hydroxylated α-cristobalite SiO2(101) (single silanols, 4.9 OH/nm²), band of the symmetric Mo-Cl stretch of Cl bonded to Mo (one mode per cell) at the reacting site before the step O-MoCl4* + BEt3 → O-MoEtCl3* + BEt2Cl (earlier: MoCl5 binds at O-H and loses Cl as HCl), 1.6 nm² cell by rev-vdW-DF2 (remark: not checked against measurements; less sure, as it couples to atoms that were held) -> IR intensity per cell with the field normal to the surface 15 km/mol